Calculated properties

Within r²SCAN, Li2B10H10 [P6422] is found to have an incompressibility of 18 GPa.